DFT results

We ran r2SCAN with HSE06's opening on an a-SiO₂/mostly crystalline HfO₂ interface with a 75/25 Li/Th mixed-oxide layer (remark: a learned potential made the glass) and found that its calculated slab bandgap is 5.052 eV. When IrO₂ (110)/ZrN (100) is calculated with r2SCAN+rVV10, the work of interfacial separation is 4.15 J m-2, the closest atomic contact across the interface is 1.98 Å and the contact potential difference is 3.98 eV. When substitutional Se on the As site at the Pd(001)/GaAs(001) interface (sheet concentration of 1.56×10¹⁴ atoms/cm²) is calculated with r²SCAN (remark: a lone dopant may differ; an idealized interface; this method failed its lab check on Si and Ge), the electron SBH is 0.39 eV and the hole Schottky barrier height is 0.57 eV. When 4H-SiC(0001) contacted by Ti(0001), with fluorine in an interstitial site at the interface (sheet concentration of 3.05×10¹⁴ atoms/cm²) is calculated with r²SCAN (remark: the contact is strongly strained; a lone dopant may differ; an idealized interface; this method failed its lab check on Si and Ge), the E(interstitial, bulk 4H-SiC) − E(main interface site) is 6.15 eV, the ΔE (interface interstitial minus main interface site) is 0.00 eV and the E_rel of an interstitial in bulk Ti vs. the main interface site is 0.16 eV. We ran r2SCAN+rVV10 on Pnma Sr2Ge(100) on I-42d CuGaS2(103) and found that its work of interfacial separation is 1.60 J m-2, its closest atomic contact across the interface is 2.25 Å and its interface dipole is -3.06 eV. When hexagonal La (0001)/BaMg₂Sb₂ (0001) is calculated with r2SCAN+rVV10 (remark: this method failed a lab check: work of separation), the work of interfacial separation is 1.46 J m-2. When Sb(0001) on MoB(112) (α-MoB structure) is calculated with r2SCAN+rVV10, the work of separation (WoS) is 1.31 J m-2, the work of adhesion (capped at twice the metal surface energy) is 0.60 J m-2, the Young–Dupré contact angle is 0 deg and the metal–substrate distance is 2.14 Å. We ran r2SCAN+rVV10 on Ru(0001) on TiO2(110) (brookite structure) (remark: this method failed a lab check: a work of adhesion's change between two substrates) and found that its work of separation (WoS) is 1.46 J m-2, its work of adhesion (capped at twice the metal surface energy) is 1.46 J m-2 and its Young–Dupré contact angle is 123 deg. When Cmcm Al2TiO5(010) on P3121 Te(10-10) is calculated with r2SCAN+rVV10, the work of interfacial separation is 0.29 J m-2, the closest atomic contact across the interface is 2.94 Å and the interface dipole is 0.16 eV. When CaB₂O₄ (101) covered by NbAs₂ (101̄) is calculated with r2SCAN+rVV10 with HSE06 band edges (remark: this method failed a lab check: a barrier's change between two metals on one substrate), the n-type SBH is 3.11 eV and the p-type SBH is 4.11 eV. We ran r2SCAN+rVV10 with HSE06 band edges on Bi (0001) in contact with rutile-structured GeO₂ (100) and found that its n-type SBH is -0.27 eV. We ran r2SCAN+rVV10 with HSE06 band edges on Cu(111) on BiOCl(001) (matlockite structure) and found that its n-type SBH is 0.01 eV. When a-HfO₂ covered by BeCo is calculated with r²SCAN (remark: a learned potential made the glass), the vacuum work function of the separated metal slab is 4.205 eV and the work of adhesion Wad for rigid separation is 3.325 J m-2. When the ZnMgTe (87.5% Zn)/AlAsSb (68.75% Sb) interface, coherently strained to (110)-oriented GaSb is calculated with HSE06 + SOC, the ΔEv (Zn₀.₈₇₅Mg₀.₁₂₅Te relative to AlAs₀.₃₁₂₅Sb₀.₆₈₇₅) is -0.426 eV, the calculated bandgap of Zn₀.₈₇₅Mg₀.₁₂₅Te is 2.022 eV and the calculated bandgap of AlAs₀.₃₁₂₅Sb₀.₆₈₇₅ is 1.460 eV. We ran r2SCAN with HSE06's opening on an a-SiO₂/mostly crystalline HfO₂ interface with a 50/50 La/Na mixed-oxide layer (remark: a learned potential made the glass) and found that its calculated slab bandgap is 4.765 eV. We ran r2SCAN+rVV10 on I41md TaAs(101) on F-43m InAs(110) and found that its closest atomic contact across the interface is 2.61 Å and its interface dipole is 0.24 eV. When WSe₂ (0001)/Ba₃V₂O₈ (0001) is calculated with r2SCAN+rVV10, the work of interfacial separation is 0.33 J m-2, the closest atomic contact across the interface is 3.57 Å and the interface dipole is 0.40 eV. We ran HSE06 + SOC on Hg0.6875Mg0.3125S/Zn0.875Mg0.125Se0.5625Te0.4375 on InP(001) and found that its ΔEc (Zn₀.₈₇₅Mg₀.₁₂₅Se₀.₅₆₂₅Te₀.₄₃₇₅ relative to Hg₀.₆₈₇₅Mg₀.₃₁₂₅S) is 1.348 eV, its ΔEv (Hg₀.₆₈₇₅Mg₀.₃₁₂₅S relative to Zn₀.₈₇₅Mg₀.₁₂₅Se₀.₅₆₂₅Te₀.₄₃₇₅) is -0.635 eV, its calculated bandgap of Hg₀.₆₈₇₅Mg₀.₃₁₂₅S is 1.300 eV and its calculated bandgap of Zn₀.₈₇₅Mg₀.₁₂₅Se₀.₅₆₂₅Te₀.₄₃₇₅ is 2.012 eV. When the CdTe (111)B/BaMg₂Sb₂ (0001) interface is calculated with r2SCAN+rVV10 with HSE06 band edges, the ΔEv (CdTe relative to BaMg₂Sb₂) is -0.46 eV and the ΔEc (CdTe relative to BaMg₂Sb₂) is -0.33 eV. When HfRu on Ga2AsP(001) is calculated with r²SCAN, the interface energy E_int is 1.19 J m-2. When V₃Sn (100)/AlN (101̄0) is calculated with r2SCAN+rVV10 (remark: this method failed a lab check: work of separation), the work of interfacial separation is 2.71 J m-2. We ran r2SCAN+rVV10 with HSE06 band edges on Fd-3m Gd2Ti2O7(110) on Cc Cu2SiS3(010) (remark: 4f levels left out) and found that its ΔEv (Gd₂Ti₂O₇ relative to Cu₂SiS₃) is -2.65 eV and its ΔEc (Gd₂Ti₂O₇ relative to Cu₂SiS₃) is -0.67 eV. We ran r2SCAN+rVV10 with HSE06 band edges on the CuAlTe₂ (110)/AgBr (100) interface and found that its ΔEv (CuAlTe₂ relative to AgBr) is 1.40 eV and its ΔEc (CuAlTe₂ relative to AgBr) is 1.56 eV. We ran HSE06 + SOC on the In₀.₉₃₇₅Al₀.₀₆₂₅As₀.₅P₀.₅/In₀.₈₁₂₅Al₀.₁₈₇₅As₀.₇₅P₀.₂₅ interface, coherently strained to (001)-oriented In₀.₅₆₂₅Al₀.₄₃₇₅As and found that its ΔEc (In₀.₈₁₂₅Al₀.₁₈₇₅As₀.₇₅P₀.₂₅ relative to In₀.₉₃₇₅Al₀.₀₆₂₅As₀.₅P₀.₅) is 0.052 eV, its ΔEv (In₀.₉₃₇₅Al₀.₀₆₂₅As₀.₅P₀.₅ relative to In₀.₈₁₂₅Al₀.₁₈₇₅As₀.₇₅P₀.₂₅) is -0.037 eV, its calculated bandgap of In₀.₉₃₇₅Al₀.₀₆₂₅As₀.₅P₀.₅ is 0.967 eV and its calculated bandgap of In₀.₈₁₂₅Al₀.₁₈₇₅As₀.₇₅P₀.₂₅ is 0.982 eV.